crystal, space group, system, functional, remark, result, experimental value
rhombohedral NaMoCl6 (sodium molybdenum chloride), "R-3, no. 148", "ε_[0001] = +3%, uniaxial", OFR2, -, net spin moment 0.12 μB/atom, -
cubic Ba2LaFeO6 (barium lanthanum iron oxide), "Fm-3m, no. 225", -, DFT-PBEsol, not the ground state, max. atomic spin moment m_s 2.321 μB, -
monoclinic Cs3KLi2P2 (cesium potassium lithium phosphide), "Pm, no. 6", -, SOGGA11, -, mean high-frequency relative permittivity 4.970; mean long-wavelength refractive index 2.229, -
trigonal YZrAu2Ge2 (yttrium zirconium gold germanide), "P3m1, no. 156", -, DFT-PBEsol, -, calculated band gap E_g 0.00 eV, -
orthorhombic intermetallic MnFeNiGa, "Imm2, no. 44", -, DFT-HSE06, -, "near-Fermi-level density of states (DOS, window half-width ≈ 0.4 eV) 0.349 states/eV per atom; degree of spin polarisation around E_F -23.58 %; max. atomic spin moment m_s 4.007 μB", -
W2IrNi, Pmm2, -, DFT-PBEsol, -, lowest optical-branch frequency at the BZ center (negative for an imaginary mode) 94.51 cm⁻¹; λ 0.354; electron mean free path (EMFP) at 300 K 6.582 nm, -
LiKAl2S4, I-4, -, vdW-DF-cx, -, effective mass of electrons 0.37 m_0, -
orthorhombic SrPdFeGe2 (strontium palladium iron germanide), "F222, no. 22", -, DFT-PBEsol, -, "near-Fermi-level density of states (DOS, window half-width ≈ 0.4 eV) 0.746 states/eV per atom; degree of spin polarisation around E_F -20.19 %; highest Gamma-point phonon wavenumber of the calculated cell 250.1 cm⁻¹; max. atomic spin moment m_s 1.943 μB", -
orthorhombic intermetallic Al3Ni2, "Cmmm, no. 65", -, DFT-PBEsol, -, enthalpy of formation -0.54 eV atom⁻¹, "Al3Ni2 (δ, P-3m1): formation enthalpy -283 kJ/mol (298 K)"
monoclinic CuAuS4Cl2, "C2, no. 5", -, DD-r2SCANH, -, calculated band gap E_g 1.76 eV, -
tetragonal BaCu2InS4 (barium copper indium sulfide), "I-42m, no. 121", -, DFT-PBEsol, doubtful, ρ_ph(300 K) in the ab plane 116.9 μΩ cm; phonon resistivity ρ_ph parallel to c at T = 300 K 647.9 μΩ cm; λ 0.727; electron mean free path (EMFP) at 300 K 2.411 nm, -
tetragonal intermetallic TiZr4, "I4/m, no. 87", -, TM, -, cell volume per atom 21.8 Å³/atom, -
cubic intermetallic CaAg5, "F-43m, no. 216", -, DFT-PBEsol, -, enthalpy of formation -0.16 eV atom⁻¹, -
trigonal GaGeP, "P3m1, no. 156", -, DFT-r2SCAN, doubtful, effective mass of electrons 0.17 m_0, -
monoclinic NaHgTe (sodium mercury telluride), "C2/m, no. 12", -, DFT-r2SCAN, doubtful: two programs disagree under PBEsol, a 8.014 Å, -
Zn2Hg4Se5Te, P3m1, -, PET-MAD-S 1.6 (machine-learned potential), -, cell volume per atom 28.2 Å³/atom, -